Computed values

crystal	space group	system	theory	remark	net spin moment of the cell [μB]	largest spin moment on one atom [μB]
YIn$_{2}$AlO$_{6}$	R3	Ce$_\text{Y}$ defect, 14.3% Ce	DFT (r2SCAN)	doubtful: the moment doesn't fit the electron count, so bands are partly filled on this k-mesh	0.785	0.743